Ru Σ7(0001) twist grain boundary with O at interstitial site 1 by PET-MAD (a learned potential) → average segregation energy per defect -1.13 eV, boundary energy γ 0.684 J/m², excess volume Vex 0.214 angstrom
Cu Σ19(116) GB with C segregated interstitially to both site 1 and site 3 by PET-MAD (a learned potential) → average segregation energy per defect -0.0662 eV, excess volume Vex 0.468 angstrom
Σ9(221) grain boundary in Cu with C in hole 1 and C in hole 3 and O for its roomy atom, in a 2-fold cell by r2SCAN (relaxing) → average segregation energy per defect -0.815 eV, boundary energy γ -0.163 J/m², excess volume Vex 0.762 angstrom, specific resistance 0.7875 fΩ m²
Cu Σ13(510) GB + S_Cu (open site) by PET-MAD (a learned potential) → average segregation energy per defect -0.691 eV, boundary energy γ 0.589 J/m², excess volume Vex 0.786 angstrom